Computed values

Q: What does r²SCAN+rVV10 give for the (010)-oriented surface of P21/c monoclinic HfO2 (with water at a chemical potential of -1.5 eV from a free molecule's energy at 0 K, lowest termination found) (remark: not checked against measurements)?
A: The water coverage is 7.6 H2O per nm².

Q: What does transition-state theory on rev-vdW-DF2//r²SCAN+rVV10 give for the reaction Si2H6 → SiH2(SiH3)* + H* (opening one of the surface's Si-O bonds) on dried amorphous SiO2 surface exposing strained Si sites (free OH density 1.4 nm⁻²) (1.45 nm² slab cell, gas phase at 10 Pa) (remark: this method missed its lab check on sticking probabilities; a lower, reacted state exists; one patch of a glass that a learned potential made; the product can fall back, so it assumes a further step that takes 1 s; the slab has a lower form)?
A: The log10 of the net rate per site in s⁻¹, ignoring competing reactions (150 °C) is -1.1, the log10 of the net rate per site in s⁻¹, ignoring competing reactions (250 °C) is -1.0, the log10 of the net rate per site in s⁻¹, ignoring competing reactions (350 °C) is -1.5 and the log10 of the net rate per site in s⁻¹, ignoring competing reactions (450 °C) is -2.8.

Q: What does harmonic transition-state theory on optB88-vdW//rev-vdW-DF2 give for the reaction Ru(Me-amd)* → Ru(CH3NC(CH2)NCH3)* + H* on Ru(10-11) (Me-amd: N,N'-dimethylacetamidinate) (remark: the same calculation in rev-vdW-DF2 missed its lab check on barriers)?
A: The log10 of the forward rate constant in s⁻¹ (200 °C) is 9.7, the log10 of the forward rate constant in s⁻¹ (300 °C) is 10.3, the log10 of the forward rate constant in s⁻¹ (400 °C) is 10.7 and the log10 of the backward rate constant in s⁻¹ (300 °C, per site at unit coverages) is 6.6.

Q: What does LAK on r²SCAN geometries give for an O atom (bonded to 2 In and 1 Zn; 3.25 Å from the defect) at interstitial H (charge -1; as H on metal; nearest metals In at 1.8 Å, In at 1.9 Å, Zn at 2.6 Å, Ga at 2.8 Å and In at 3.4 Å) in low-density non-crystalline InGaZnO4 (mass density 5.24 g/cm³) (remark: such values missed their lab check; a learned potential made the glass; usually not the lowest form at this charge; includes a lasting rearrangement of the glass)?
A: The quadrupole coupling C_Q of ¹⁷O is 3.96 MHz.

Task: estimate the rev-vdW-DF2 result for Ta(OMe)5 adsorbed on bare Cu(111) (coverage 0.67 per nm², intact).
Answer: shortest bond from adsorbate Ta to surface Cu 2.85 Å

Q: What does optB88-vdW//rev-vdW-DF2 give for scission of surface-bound MoO(C2H5)Cl3 into surface-bound MoOCl3 and C2H5 on Mo(110) (remark: this method puts whole depositions too far uphill)?
A: The reaction energy (each species adsorbed separately) is -1.07 eV.

Q: What does HSE06 give for the Sn-Fe pair (Sn_Si–Fe_i) in diamond cubic Si (charge +1, spin 3/2, about C2v symmetry, nucleus: Si with 4 Si at 2.35 to 2.39 Å and 1 Fe at 2.79 Å, 2.79 Å from the atom with the most spin) (remark: the isotropic part lacks core polarization)?
A: The principal ²⁹Si hyperfine value (smallest in size) is -1.96 MHz, the principal ²⁹Si hyperfine value (middle in size) is -3.96 MHz and the principal ²⁹Si hyperfine value (largest in size) is -4.63 MHz.

Task: estimate the DD-r²SCAN result for Ga on C's site in C in Fd-3m (net spin 2 μB at charge +1 and 1 μB at charge 0) (remark: such values missed their lab check).
Answer: emission width at 0 K (electron capture at charge +1) 0.33 eV